- rutile IrO2, Si_Ir, 1 in 8: DFT-LDA (remark: doubtful: it includes the strain energy of another functional's geometry) energy of substitution -4.7 eV